rock-salt NiH by DFT-r2SCAN -> plasma energy ħω_p (r2SCAN) 5.84 eV, ρ(300 K) for 8 nm × 8 nm wire from r2SCAN 15.4 μΩ-cm, phonon-limited resistivity at 77 K from the Ziman formula (r2SCAN) 0.35 μΩ-cm, temperature coefficient of resistivity (TCR) due to electron-phonon scattering at room temperature 0.57 % per K, Drude relaxation time at room temperature (r2SCAN) 28.4 fs, r2SCAN electrical resistivity anisotropy ratio (max/min) 1
Sc2SbTe (P63/mmc) by DFT-r2SCAN -> plasma energy ħω_p (r2SCAN) 3.19 eV, ρ(300 K) for 8 nm × 8 nm wire from r2SCAN 41.7 μΩ-cm, Ziman resistivity ρe-ph at T = 77 K 4.88 μΩ-cm, r2SCAN relative temperature coefficient of the electron-phonon resistivity, d(ln ρ)/dT, at room temperature 0.37 % per K, Drude relaxation time at room temperature (r2SCAN) 14.1 fs, r2SCAN electrical resistivity anisotropy ratio (max/min) 2.65